Calculated properties

Q: What does r2SCAN give for InAs (F-43m) with Sn replacing 3.12% of the As atoms (5.6×10²⁰ cm⁻³) (ordered neutral dopants, r2SCAN+rVV10 lattice parameters of the pristine host, spin-orbit coupling neglected) (remark: the same calculation in HSE06 missed its lab check)?
A: The calculated doped-minus-undoped band gap difference using the host-like band edges is -0.095 eV.

Q: What does r2SCAN give for heavily mercury-doped InAs (F-43m, 1.1×10²¹ dopant atoms/cm³ on 6.25% of the indium sites) (ordered neutral dopants, r2SCAN+rVV10 lattice parameters of the pristine host, spin-orbit coupling neglected) (remark: the same calculation in HSE06 missed its lab check)?
A: The calculated doped-minus-undoped band gap difference using the host-like band edges is -0.105 eV.

Task: estimate the r2SCAN result for Fd-3m diamond containing 1.4×10²¹ cm⁻³ of substitutional B (0.781% of all C sites) (regularly spaced neutral dopants, constrained to the pristine r2SCAN cell, no SO coupling) (remark: the same calculation in HSE06 missed its lab check).
Answer: calculated doped-minus-undoped band gap difference using the host-like band edges -0.105 eV

Task: estimate the TASK on r2SCAN geometries result for MgZnO2, Pmc2₁ phase, with 3.12% of O replaced by H (1.3 × 10^21 cm^-3) (ordered alloy, periodic array of neutral dopants, site beside 2 Mg and 2 Zn, at the undoped r2SCAN lattice, site symmetry m, no spin-orbit coupling) (remark: the same calculation in HSE06 missed its lab check; another form is close in energy, and other methods may prefer it).
Answer: calculated doped-minus-undoped band gap difference using the host-like band edges 0.140 eV

Q: What does r2SCAN give for InAlP2 in space group P-4m2 doped to 3.4×10²⁰ cm⁻³ with Te on the P sublattice (1.56% of sites) (chemically ordered alloy, periodic neutral impurities, r2SCAN lattice of the undoped host, spin-orbit coupling neglected) (remark: the same calculation in HSE06 missed its lab check)?
A: The calculated doped-minus-undoped band gap difference using the host-like band edges is -0.021 eV.

Q: What does HSE06 on r2SCAN geometries give for In2O3 (Ia-3) doped with phosphorus to 9.5×10²⁰ cm⁻³ (3.12% of the indium sites) (periodic neutral impurity centers of point group 2, first coordination shell of 6 O, pristine r2SCAN lattice vectors, non-SOC calculation) (remark: this method missed its lab check)?
A: The calculated doped-minus-undoped band gap difference using the host-like band edges is -0.254 eV.

Q: What does LAK on r2SCAN geometries give for Y-substituted R3m InGaZnO4 (Zn-site fraction 6.25%, dopant density 7.7×10²⁰ cm⁻³) (Ga/Zn layer-ordered crystal, periodic neutral dopants, pristine r2SCAN cell, no SOC) (remark: the same calculation in HSE06 missed its lab check)?
A: The calculated doped-minus-undoped band gap difference using the host-like band edges is 0.092 eV.

Q: What does r2SCAN give for In-doped 4H-SiC (P6₃mc, 0.781% of C sites substituted, 3.8×10²⁰ cm⁻³) (ordered array of neutral impurities on hexagonal (h) sites, 4 nearest-neighbor Si, pure host's r2SCAN lattice, local symmetry 3m, spin-orbit coupling neglected) (remark: not checked against measurements; another form is close in energy, and other methods may prefer it)?
A: The calculated doped-minus-undoped band gap difference using the host-like band edges is 0.043 eV.

Task: estimate the r2SCAN result for AlP (F-43m) with C on 1.56% of the Al sites (3.8×10²⁰ cm⁻³) (periodic array of neutral dopants, at the undoped r2SCAN lattice, no spin-orbit coupling) (remark: not checked against measurements).
Answer: calculated doped-minus-undoped band gap difference using the host-like band edges -0.018 eV

Task: estimate the TASK on r2SCAN geometries result for tin-doped Ga2O3 in the α (R-3c) phase (Sn on 3.12% of Ga sites, 1.3×10²¹ Sn atoms per cm³) (regularly spaced neutral dopants, constrained to the pristine r2SCAN cell, no SO coupling) (remark: the same calculation in HSE06 missed its lab check).
Answer: calculated doped-minus-undoped band gap difference using the host-like band edges -0.111 eV

Task: estimate the HSE06 on r2SCAN geometries result for GaP (F-43m) with C on 6.25% of the P sites (1.5×10²¹ cm⁻³) (periodic array of neutral dopants, at the undoped r2SCAN lattice, no spin-orbit coupling) (remark: this method missed its lab check).
Answer: calculated doped-minus-undoped band gap difference using the host-like band edges -0.038 eV

Q: What does LAK on r2SCAN geometries give for substitutionally Al-doped w-CdS (P6₃mc), Al_Cd at 1.39% site fraction of the Cd sublattice, 2.8×10²⁰ cm⁻³ (ordered neutral dopants, r2SCAN+rVV10 lattice parameters of the pristine host, spin-orbit coupling neglected) (remark: the same calculation in HSE06 missed its lab check)?
A: The calculated doped-minus-undoped band gap difference using the host-like band edges is -0.004 eV.

Q: What does HSE06 on r2SCAN geometries give for Hf-substituted ZnO (P63mc, Zn-site dopant fraction 6.25%, dopant concentration 2.6×10²¹ cm⁻³) (periodic dopant array, charge state q = 0, cell fixed to the undoped r2SCAN lattice, local symmetry 3m, no SOC) (remark: this method missed its lab check; another form is close in energy, and other methods may prefer it)?
A: The calculated doped-minus-undoped band gap difference using the host-like band edges is -0.545 eV.

Q: What does TASK on r2SCAN geometries give for GaAs (F-43m) with Al on 1.56% of the Ga sites (3.4×10²⁰ cm⁻³) (periodic array of neutral dopants, at the undoped r2SCAN lattice, no spin-orbit coupling) (remark: the same calculation in HSE06 missed its lab check)?
A: The calculated doped-minus-undoped band gap difference using the host-like band edges is 0.025 eV.

Task: estimate the LAK on r2SCAN+rVV10 geometries result for 2H-MoS2 (P63/mmc) with Cl on 1% of the S sites (3.7×10²⁰ cm⁻³) (bulk layered crystal, periodic array of neutral dopants, at the undoped r2SCAN+rVV10 lattice, site symmetry m, no spin-orbit coupling) (remark: not checked against measurements; another form is close in energy, and other methods may prefer it; other states lie between the host-like edges).
Answer: calculated doped-minus-undoped band gap difference using the host-like band edges -0.007 eV

Task: estimate the r2SCAN result for zirconium-doped P6₃mc GaN with 1.39% substitution on the gallium sublattice (6.1×10²⁰ dopant atoms/cm³) (regularly spaced neutral dopants, constrained to the pristine r2SCAN cell, no SO coupling) (remark: the same calculation in HSE06 missed its lab check).
Answer: calculated doped-minus-undoped band gap difference using the host-like band edges 0.040 eV

Task: estimate the r2SCAN result for C2/m β-Ga2O3 with 1.67% Ce substitution on the Ga sublattice (6.3×10²⁰ dopants/cm³) (ordered array of neutral impurities, 6 nearest-neighbor O, pure host's r2SCAN lattice, spin-orbit coupling neglected) (remark: the same calculation in HSE06 missed its lab check; dopant states pin the Fermi level, so the carrier count is an estimate).
Answer: calculated doped-minus-undoped band gap difference using the host-like band edges 0.073 eV

Task: estimate the r2SCAN result for MgZnO2 (Pmc2₁) with 3.12% Si on the Mg site, 6.6×10²⁰ Si atoms/cm³ (chemically ordered alloy, periodic neutral impurities, r2SCAN lattice of the undoped host, spin-orbit coupling neglected) (remark: the same calculation in HSE06 missed its lab check).
Answer: calculated doped-minus-undoped band gap difference using the host-like band edges -0.110 eV

Task: estimate the r2SCAN result for α-Ga2O3 (R-3c) with In on 1.56% of the Ga sites (6.5×10²⁰ cm⁻³) (periodic array of neutral dopants, at the undoped r2SCAN lattice, no spin-orbit coupling) (remark: the same calculation in HSE06 missed its lab check).
Answer: calculated doped-minus-undoped band gap difference using the host-like band edges 0.004 eV

Q: What does LAK on r2SCAN+rVV10 geometries give for hexagonal 2H-WSe2 (P63/mmc) with W sites 3.12% occupied by Re (5.0×10²⁰ dopants/cm³) (bulk van der Waals crystal, ordered neutral dopants, lattice fixed at undoped-host r2SCAN+rVV10 values, mm2 (C2v) site, without spin-orbit coupling) (remark: not checked against measurements; another form is close in energy, and other methods may prefer it; other states lie between the host-like edges)?
A: The calculated doped-minus-undoped band gap difference using the host-like band edges is 0.027 eV.

Q: What does r2SCAN on r2SCAN+rVV10 geometries give for hexagonal 2H-WSe2 (P63/mmc) with Se sites 2.08% occupied by Te (6.7×10²⁰ dopants/cm³) (neutral dopants periodically arranged in the layered bulk, cell fixed to the undoped r2SCAN+rVV10 one, spin-orbit interaction omitted) (remark: the same calculation in HSE06 missed its lab check)?
A: The calculated doped-minus-undoped band gap difference using the host-like band edges is -0.015 eV.

Q: What does r2SCAN give for the P-4m2 phase of Si3Ge with lead substituted for 2.08% of its silicon atoms (7.5×10²⁰ dopants per cm³) (ordered alloy, neutral dopants (periodic supercell), site neighbored by 2 Si and 2 Ge, pristine r2SCAN lattice, site symmetry mm2, spin-orbit coupling excluded) (remark: the same calculation in HSE06 missed its lab check; another form is close in energy, and other methods may prefer it)?
A: The calculated doped-minus-undoped band gap difference using the host-like band edges is -0.041 eV.

Task: estimate the r2SCAN result for GaSb (F-43m) with Be replacing 1.56% of the Ga atoms (2.7×10²⁰ cm⁻³) (ordered neutral dopants, r2SCAN+rVV10 lattice parameters of the pristine host, spin-orbit coupling neglected) (remark: the same calculation in HSE06 missed its lab check).
Answer: calculated doped-minus-undoped band gap difference using the host-like band edges 0.013 eV

Q: What does HSE06 on r2SCAN geometries give for ZnSe (F-43m) with Na replacing 3.12% of the Zn atoms (6.9×10²⁰ cm⁻³) (regularly spaced neutral dopants, constrained to the pristine r2SCAN cell, no SO coupling) (remark: this method missed its lab check)?
A: The calculated doped-minus-undoped band gap difference using the host-like band edges is 0.010 eV.

Task: estimate the r2SCAN result for molybdenum-doped Zn2SnO4 (P4122) (Mo on 6.25% of Sn sites, 7.7 × 10²⁰ Mo atoms per cm³) (regularly spaced neutral dopants, constrained to the pristine r2SCAN cell, no SO coupling) (remark: not checked against measurements; other states lie between the host-like edges).
Answer: calculated doped-minus-undoped band gap difference using the host-like band edges 0.082 eV

Task: estimate the LAK on r2SCAN+rVV10 geometries result for 2H-WSe2 (P63/mmc) with Cl on 2.08% of the Se sites (6.7×10²⁰ cm⁻³) (bulk layered crystal, periodic array of neutral dopants, at the undoped r2SCAN+rVV10 lattice, no spin-orbit coupling) (remark: the same calculation in HSE06 missed its lab check).
Answer: calculated doped-minus-undoped band gap difference using the host-like band edges -0.033 eV

Q: What does LAK on r2SCAN geometries give for MgZnO2 (Pmc21) with Sb on 6.25% of the Zn sites (1.3×10²¹ cm⁻³) (ordered alloy, periodic array of neutral dopants, at the undoped r2SCAN lattice, site symmetry m, no spin-orbit coupling) (remark: the same calculation in HSE06 missed its lab check; another form is close in energy, and other methods may prefer it)?
A: The calculated doped-minus-undoped band gap difference using the host-like band edges is 0.367 eV.

Task: estimate the r2SCAN result for substitutionally Br-doped w-CdSe (P6₃mc), Br_Se at 1.39% site fraction of the Se sublattice, 2.4×10²⁰ cm⁻³ (ordered neutral dopants, r2SCAN+rVV10 lattice parameters of the pristine host, spin-orbit coupling neglected) (remark: the same calculation in HSE06 missed its lab check).
Answer: calculated doped-minus-undoped band gap difference using the host-like band edges -0.006 eV

Task: estimate the LAK on r2SCAN geometries result for In2O3 (Ia-3) doped with molybdenum to 4.8×10²⁰ cm⁻³ (1.56% of the indium sites) (periodic neutral impurity centers of point group -3, first coordination shell of 6 O, pristine r2SCAN lattice vectors, non-SOC calculation) (remark: the same calculation in HSE06 missed its lab check; another form is close in energy, and other methods may prefer it; dopant states pin the Fermi level, so the carrier count is an estimate).
Answer: calculated doped-minus-undoped band gap difference using the host-like band edges 0.041 eV

Task: estimate the r2SCAN result for rutile GeO2 (P42/mnm) with W on 2.08% of the Ge sites (7.5×10²⁰ cm⁻³) (periodic array of neutral dopants, at the undoped r2SCAN lattice, site symmetry mmm, no spin-orbit coupling) (remark: the same calculation in HSE06 missed its lab check; another form is close in energy, and other methods may prefer it; dopant states pin the Fermi level, so the carrier count is an estimate).
Answer: calculated doped-minus-undoped band gap difference using the host-like band edges 0.101 eV

Q: What does r2SCAN on r2SCAN+rVV10 geometries give for hexagonal 2H-WSe2 (P63/mmc) with Se sites 1% occupied by Te (3.2×10²⁰ dopants/cm³) (neutral dopants periodically arranged in the layered bulk, cell fixed to the undoped r2SCAN+rVV10 one, spin-orbit interaction omitted) (remark: the same calculation in HSE06 missed its lab check)?
A: The calculated doped-minus-undoped band gap difference using the host-like band edges is -0.008 eV.

Q: What does r2SCAN give for GaSb (F-43m) with Zn on 6.25% of the Ga sites (1.1×10²¹ cm⁻³) (periodic array of neutral dopants, at the undoped r2SCAN+rVV10 lattice, no spin-orbit coupling) (remark: the same calculation in HSE06 missed its lab check)?
A: The calculated doped-minus-undoped band gap difference using the host-like band edges is 0.016 eV.